Computed values

- beta-Ga2O3, N–Zn defect pair (N_O–Zn_Ga), charge +2, spin 1, on the Ga site with 4 O at a mean 1.84 Å and the O site with 3 Ga at a mean 1.91 Å, about C1 symmetry, nucleus: O with 2 Ga at 1.81 to 1.89 Å and 1 Zn at 1.86 Å, 2.96 Å from the atom with the most spin: r2SCAN on HSE06 geometries (remark: the ground state is unsure) oxygen-17 quadrupole coupling constant (QCC) 6.07 MHz, site spin magnetisation (Voronoi-cell integration) 0.027 electrons
- lone In ad-atom on Ru(10-10): RPBE (remark: the same calculation in r2SCAN+rVV10 missed its lab check on metal adatoms; the program warned about an electronic state; the slab's magnetism may be an artefact) Eb of the adatom relative to the free atom (negative = bound) -3.121 eV
- a single In adatom on bare anatase TiO2(101): HSE06+D3(BJ)//r2SCAN+rVV10 (remark: the same calculation in r2SCAN+rVV10 missed its lab check on metal adatoms; the program warned about an electronic state) Eb of the adatom relative to the free atom (negative = bound) -2.246 eV
- C (space group Fd-3m), As on C's site next to interstitial C, charge +2, spin 1/2, about Cs symmetry, nucleus: As with 4 C at 1.78 to 1.82 Å, part of the defect, 2.35 Å from the atom with the most spin: PBEsol on HSE06 geometries quadrupole coupling constant e²qQ/h of ⁷⁵As 39.9 MHz, site spin magnetisation (Voronoi-cell integration) 0.025 electrons
- reactant complex of the gas-phase protolysis MoH2Cp2 + CH3CH(CH3)OH → MoH(CH3CH(CH3)O)Cp2 + H2, singlet: PW6B95-D3(BJ)//ωB97X-D3(BJ) (remark: not checked against measurements) relative enthalpy ΔH at 298 K (isolated reactants taken as zero) -30.0 kJ/mol
- zinc blende AlN with Li on 8.33% of the cation sites and Si on 16.7% of the cation sites, stress-free, one quasi-random Al36Si8Li4N48 cell: DFT-LDA (remark: not checked against measurements) energy referenced to the wurtzite polymorph 81.9 meV per formula unit
- elementary step COOH* → CO2* + H* at the Si/Ti-terminated (0001) surface of Ti5Si3: optB88-vdW//rev-vdW-DF2 (remark: not checked against measurements; the program warned about an electronic state) reaction energy for separately adsorbed reactants and products -1.66 eV
- amorphous In-Zn oxide (In:Zn = 1:2), O atom (bonded to 3 In and 1 Zn at 1.97 to 2.28 Å), defect-free, quenched sample 6: LAK on r2SCAN geometries (remark: such values missed their lab check; a learned potential made the glass) C_Q (e²qQ/h) of ¹⁷O -2.05 MHz
- amorphous 2:1:2 indium-gallium-zinc oxide, hydroxyl's H at interstitial H (charge -1; with two electrons trapped on metals): LAK on r2SCAN geometries (remark: such values missed their lab check, which had only other elements; a learned potential made the glass; most sites may ionize in a larger cell; some sites aren't minima in HSE06; most sites include a lasting rearrangement of the glass; most sites are probably less stable than at charge +1) mean magnitude of the ²H quadrupolar coupling constant C_Q over 30 sites 0.232 MHz, min abs(C_Q) for ²H over 30 sites 0.137 MHz, max. absolute ²H QCC (C_Q, 30 sites) 0.311 MHz, site-to-site variation in the absolute ²H quadrupole coupling constant C_Q (1σ, 30 sites) 0.050 MHz, mean ²H abs(C_Q), 3 sites whose O is bonded to 2 In 0.261 MHz, avg. absolute ²H QCC (C_Q, 3 sites, attached O bonded to 2 In + 1 Ga) 0.196 MHz
- substrate-free Hf0.5Zr0.5O2 film 8 cation layers thick, cut parallel to the (112) plane of the tetragonal P42/nmc crystal, indexed on a 3.6 × 3.6 × 5.2 Å cell, Hf and Zr in alternate planes, with 5 H2O taken up on each face per 37 Å² cell: r2SCAN+rVV10 (remark: not checked against measurements; it may have no barrier to the lower form; some molecules are loosely bound and turn easily; sensitive to the arrangement of H; only metastable) ⟨M–O⟩ bond length of 3-coordinated O at the lower-vacuum-level termination 2.08 Å, average QTAIM atomic charge of O coordinated to 3 cations at the surface with the lower vacuum level -1.30 e, average bond distance d_avg on the lower-vacuum-level face for OH coordinated by 1 cation 2.15 Å, mean q_Bader of OH bound to 1 cation (face with lower E_vac) -0.69 e, average cation–OH bond length for OH coordinated to 2 cations on the lower-vacuum-level face 2.20 Å, average Bader charge of OH bridging 2 cations on the termination with the lower vacuum level -0.70 e
- GaAs, Zn–vacancy defect pair (Zn_Ga–V_As), charge +1, spin 1/2, about Cs symmetry, nucleus: Ga with 4 As at 2.45 to 2.47 Å, 4.03 Å from the atom with the most spin, mean of 2 alike: DD-PBE0 on HSE06 geometries (remark: this charge is never the stable one) site spin magnetisation (Voronoi-cell integration) 0.016 electrons
- α-cristobalite SiO2 (101) with silanol number αOH = 4.9 nm⁻² (single silanols), N atom (in a molecule with no bond to the surface; bonded to H and 2 C; accepting an H bond from O) of intact adsorbed HNEt2, coverage 0.61 per nm²: PBEsol ΔSCF on r2SCAN+rVV10 geometries (remark: its lab check passed, but had no case like this; at best metastable, as a reacted form is lower) EB(N 1s) (adsorbate-free surface E_vac = 0, calibrated to one experimental line) 405.29 eV